Compound  Space group  Case  Functional  Density of states within about 0.2 eV of the Fermi level [states/eV per atom]
YCuSi3  P2/m  (100) surface, 7.9 Å film  r²SCAN  0.283
Y6In2C(111) surface  Fm-3m, No. 225  16.8 Å slab  r2SCAN+D3(BJ)-ATM+SOC  0.690